Calculated properties

Q: What does r²SCAN ΔSCF on r²SCAN+rVV10 geometries give for a surface Al atom (bonded to 4 O, and to C of the adsorbate; 1.5 Å below the adsorbate-free surface's top heavy atom) beside intact adsorbed CH2 on a-Al2O3 with OH coverage of 7.2 nm⁻² (coverage 0.90 per nm²) (remark: one small patch, and a learned potential made the glass; the surface is metastable, as it has a lower form; its calibration, in a metal, may not carry over; at best metastable, as a reacted form is lower; a bond of the surface opens)?
A: The aluminum 2p3/2 ionisation energy referred to the adsorbate-free surface's vacuum level after calibration against a single measured line is 79.39 eV.

Q: What does PBEsol ΔSCF on r²SCAN+rVV10 geometries give for a surface Al atom (bonded to 6 Ru and 4 Al, and to Cl and Mo of the adsorbate; 0.2 Å below the adsorbate-free surface's top heavy atom) beside intact adsorbed MoO2Cl2 on clean RuAl(110) surface (coverage 1.00 per nm²) (remark: its lab check passed, but had no case like this; partly dissociated, with a bond stretched by over 18%; its calibration, in a metal, may not carry over; at best metastable, as a reacted form is lower)?
A: The aluminum 2p3/2 electron binding energy below the Fermi level after calibration against a single experimental peak is 72.24 eV.

Q: What does HSE06 ΔSCF on r²SCAN+rVV10 geometries give for an Al atom (in C4H10AlO4; bonded to O and C, and to 2 O of the surface) of the adsorbed product of the step O-AlMe(OiPr)* + O3 → O-AlMe(OCMe2-OOOH)* (earlier: AlMe2(OiPr) monomer binds at O-H and loses Me as CH4) on α-cristobalite SiO2 (101) with silanol number α_OH = 4.9 nm⁻² (single silanols) (coverage 0.61 per nm²) (remark: its lab check passed, but had no case like this; its calibration, in a metal, may not carry over; the product may have lower forms)?
A: The aluminum 2p3/2 ionisation energy referred to the adsorbate-free surface's vacuum level after calibration against a single measured line is 79.53 eV.

Q: What does PBEsol ΔSCF on r²SCAN+rVV10 geometries give for a surface Al atom (bonded to 3 N, and to Cl of the adsorbate; 0.1 Å above the adsorbate-free surface's top heavy atom) beside reacted SiMe3Cl (split into C3H9Si (on Al and N) and Cl (on Al)) on clean AlN(10-10) surface (coverage 1.08 per nm²) (remark: its lab check passed, but had no case like this; its calibration, in a metal, may not carry over; other products may be lower)?
A: The aluminum 2p3/2 ionisation energy referred to the adsorbate-free surface's vacuum level after calibration against a single measured line is 78.47 eV.

Task: estimate the PBEsol ΔSCF on r²SCAN+rVV10 geometries result for a surface Al atom (bonded to 6 Al, and to Cl and Mo of the adsorbate; 0.3 Å above the adsorbate-free surface's top heavy atom) beside the adsorbed product of the step MoCl5 → MoCl4* + Cl* on uncovered (111) face of aluminum (coverage 0.91 per nm²) (remark: its lab check passed, but had no case like this; the product may have lower forms).
Answer: aluminum 2p3/2 electron binding energy below the Fermi level after calibration against a single experimental peak 73.18 eV and Al 2p3/2 relative binding energy (substrate line set to zero) 0.54 eV

Task: estimate the PBEsol ΔSCF on r²SCAN+rVV10 geometries result for a surface Al atom (bonded to 6 Ni and 4 Al, and to Co of the adsorbate; level with the adsorbate-free surface's top heavy atom) beside intact adsorbed CoCp(CO)2 on bare NiAl(110) (coverage 1.08 per nm²) (remark: its lab check passed, but had no case like this; its calibration, in a metal, may not carry over).
Answer: aluminum 2p3/2 electron binding energy below the Fermi level after calibration against a single experimental peak 72.45 eV